r²SCAN run on Tl₃F₅ (space group Pnma) finished: theoretical band gap = 2.31 eV
HSE run on AgMgGaTe3 (space group Cm) finished: theoretical band gap = 1.02 eV
DD-RSH-CAM with spin-orbit coupling run on Cd₂Si(P₂O₇)₂ (space group C2/c) finished: theoretical band gap = 8.98 eV
r2SCAN+U run on copper metaborate (space group I-42d) finished: theoretical band gap = 2.06 eV [measured: optical gap 3.8 eV (onset of charge-transfer absorption; weaker crystal-field absorption at 1.35-2.5 eV)]
r²SCAN run on Pd₂TlPb₃ (space group Fmm2) finished: theoretical band gap = 0.00 eV
r2SCANh run on SrMg₈Zn₁₅S₂₄ (space group P1) finished: theoretical band gap = 3.84 eV
HSEsol run on Pb₁₁CdSn₄Te₁₆ (space group Cm) finished: theoretical band gap = 0.06 eV
HSE run on K₄UO₅ (space group P-1) finished: theoretical band gap = 4.14 eV
DD-RSH-CAM with spin-orbit coupling run on Na₃GeTe₃ (space group C2/c) finished: theoretical band gap = 2.29 eV
r²SCAN run on HfPt4 (space group I4/m) finished: theoretical band gap = 0.00 eV
r²SCAN run on GdPdAl (space group Pnma) finished: theoretical band gap = 0.00 eV
r2SCAN+rVV10 run on SrCo2F6 (space group P-31m) finished: theoretical band gap = 1.83 eV